{"formula": "stannite Cu2CdSnSe4", "sg": "I-42m", "case": "Si substituting for Se, 1 in 16", "xc": "HSE06", "theoretical energy gap between occupied and unoccupied states [eV]": 0.000}
{"formula": "Y2Sc2O (yttrium scandium oxide)", "sg": "P4/mmm", "xc": "HSE06", "near-Fermi-level density of states (DOS, window half-width ≈ 0.4 eV) [states/eV per atom]": 0.779}
{"formula": "Co8Fe4Si3Ge", "sg": "Pm-3m", "xc": "PBEsol", "heat of formation [eV/atom]": -0.35}
{"formula": "WPt2", "sg": "C2/m", "xc": "PET-OMAD-S (machine-learned potential)", "cell volume per atom [Å³/atom]": 15.0}
{"formula": "Fr2PdBr6 (francium palladium bromide)", "sg": "Fm-3m", "case": "point defect Co_Pd, 1 in 4", "xc": "DD-r2SCANH", "theoretical width of the largest electronic gap close to EF [eV]": 1.199, "theoretical energy gap between occupied and unoccupied states [eV]": 1.121, "net spin magnetisation per cell [μB]": 1}
{"formula": "BeZnSe2", "sg": "Pna21", "case": "Bi substituting for Se (site 1 of 2), 1 in 16", "xc": "r2SCAN", "theoretical width of the largest electronic gap close to EF [eV]": 1.875, "theoretical energy gap between occupied and unoccupied states [eV]": 0.260}
{"formula": "ordered Sn0.3125Ge0.3125Si0.375", "sg": "P3m1", "case": "neutral point defect V_Ge (site 3 of 5), 48-atom cell, from the pure elements", "xc": "PBEsol", "remark": "doubtful", "formation enthalpy [eV]": -0.50}
{"formula": "Cs5AgBr4", "sg": "I4/mmm", "case": "(110) surface, 14.5 Å film", "xc": "PET-OMat-S (machine-learned potential)", "γ_surf [J m-2]": 0.07}
{"formula": "ordered Ta0.8Nb0.2N", "sg": "Cm", "xc": "HSE06", "near-Fermi-level density of states (DOS, window half-width ≈ 0.4 eV) [states/eV per atom]": 0.027}
{"formula": "BrCl2Lu", "sg": "C2/m", "xc": "rev-vdW-DF2", "heat of formation [eV/atom]": -2.30}
{"formula": "C3Ge4Si3", "sg": "Cm", "xc": "PBEsol", "theoretical energy gap between occupied and unoccupied states [eV]": 0.000}
{"formula": "BaCd3Pb2Sr2Te8", "sg": "C2/m", "xc": "PBEsol", "remark": "doubtful: the cell and its end members may not have kept one structure", "excess enthalpy over a mechanical mixture of P2/m SrBa2PbTe4 and P2/m SrCd2PbTe4 [meV per atom]": 43.87}
{"formula": "AlGaNP", "sg": "P3m1", "xc": "PBEsol", "VRH shear modulus G [GPa]": 51.11, "Hill-averaged Young's modulus [GPa]": 132.7, "elastic modulus C11 [GPa]": 163.9, "elastic modulus C12 [GPa]": 80.21, "elastic modulus C13 [GPa]": 62.37, "elastic modulus C33 [GPa]": 261.7}
{"formula": "As4Sc5Se", "sg": "I4/m", "case": "neutral point defect V_Sc (next to 5 As and 1 Se), 30-atom cell, from the pure elements", "xc": "HSE06", "remark": "doubtful: it includes the strain energy of another functional's geometry", "formation enthalpy [eV]": 3.97}
{"formula": "ScSe (scandium selenide)", "sg": "P-6m2", "case": "(11-20) slab, 5.4 Å film", "xc": "r2SCAN", "work function [eV]": 3.18}
{"formula": "Ge2Ru4SiTi", "sg": "Pmmm", "xc": "MACE-MPA-0 (machine-learned potential)", "B0 [GPa]": 264}
{"formula": "ScBi3S6", "sg": "P21/m", "case": "(001) surface, 11.0 Å film", "xc": "HSE06", "theoretical Eg [eV]": 1.55}
{"formula": "Br2S2Zr", "sg": "C2/m", "case": "nanosheet, 1 layer", "xc": "HSE06+D3", "average nearest-neighbor distance [Å]": 2.419, "vertical distance between the top and bottom atoms [Å]": 3.945, "a-axis length [Å]": 6.774, "lattice parameter b [Å]": 12.04}
{"formula": "Ca5Sb3 (calcium antimonide)", "sg": "P6_3/mcm", "case": "point defect Bi_Sb, 1 in 12", "xc": "r2SCAN", "near-Fermi-level density of states (DOS, window half-width ≈ 0.4 eV) [states/eV per atom]": 0.262}
{"formula": "Ta2WGe6 (tantalum tungsten germanide)", "sg": "C222", "case": "(001) slab, 6.7 Å film", "xc": "rev-vdW-DF2", "remark": "doubtful: it includes the strain energy of another functional's geometry", "γ_surf [J m-2]": 1.81}
{"formula": "Y-Ru-Pt compound Y4RuPt3", "sg": "P4/mmm", "case": "neutral point defect V_Pt (site 1 of 2), 32-atom cell", "xc": "r2SCAN", "near-Fermi-level density of states (DOS, window half-width ≈ 0.4 eV) [states/eV per atom]": 0.449}
{"formula": "ZrInSb2", "sg": "Amm2", "case": "neutral Zr-on-Sb antisite (5-fold site), 24-atom cell", "xc": "PBEsol", "near-Fermi-level density of states (DOS, window half-width ≈ 0.4 eV) [states/eV per atom]": 0.479}
{"formula": "HfSn3S2Se6", "sg": "P2/m", "case": "Cl substituting for S, 1 in 4", "xc": "MS-B86bl", "remark": "doubtful: it includes the strain energy of another functional's geometry", "energy of substitution [eV]": -0.47}
{"formula": "Hf-Co-Au compound Hf3Co2Au3", "sg": "P-62m", "case": "(10-10) slab, 12.0 Å film", "xc": "HSE06", "theoretical Eg [eV]": 0.00}